Formula; Space group; Case; Theory; Remark; Result
trigonal C9Ga6KO6Ti18; P-31m, trigonal; -; r2SCAN; -; total magnetic moment per atom 0.00 μB per atom
RbNa2Pd3P2; R-3m; (0001) surface; r2SCAN; -; adsorption energy of intact H2S (r²SCAN) -0.55 eV
rhombohedral Al6NiO12Ti; R3c, rhombohedral; (01-15) surface plane; r2SCAN; may be polar; γ_surf 1.89 J m-2
orthorhombic HgO5Ti2; Cmcm, orthorhombic; -; r2SCAN; -; V/N 12.7 Å^3/atom
orthorhombic CuKS3Th; Cmcm, orthorhombic; -; r2SCAN; -; "elastic shear modulus 17 GPa; E-modulus 45 GPa"
TbIrGa; Pnma; -; r2SCAN; -; K0 134 GPa
orthorhombic BO4Pa; Amm2, orthorhombic; -; HSE06; -; computed energy band gap 4.92 eV
tetragonal Ge2La9RaS8; P4/nmm, tetragonal; -; r2SCAN; -; "elastic shear modulus 35 GPa; E-modulus 90 GPa"
V3WRe4OsAl; I4/mmm; (103) surface; r2SCAN; -; γ_surf 3.58 J m-2
tetragonal C3Hf2In3O2Sc7Sr2; P4mm, tetragonal; (001) surface plane; PBEsol; -; γ_surf 0.37 J m-2
monoclinic Li10Lu10O19; C2, monoclinic; (21-1) surface plane; r2SCAN; -; γ_surf 0.98 J m-2
monoclinic Ga33O47; Pm, monoclinic; -; r2SCAN; -; V/N 10.9 Å^3/atom
cubic Pt5Sn4Zr4; P-43m, cubic; (111) surface plane; r2SCAN; -; γ_surf 1.44 J m-2
tetragonal AlIn2Se6Tl3; I4/mcm, tetragonal; -; r2SCAN+rVV10; -; V/N 27.3 Å^3/atom
triclinic AlBa4Se5; P-1, triclinic; -; r2SCAN+rVV10; -; "crystallographic density Dx 4.62 g/cm³; atomization energy per atom 4.62 eV/atom"
rhombohedral Pr3RhTe4; R3m, rhombohedral; -; r2SCAN+rVV10; -; lowest E_f (antisite pair) -0.14 eV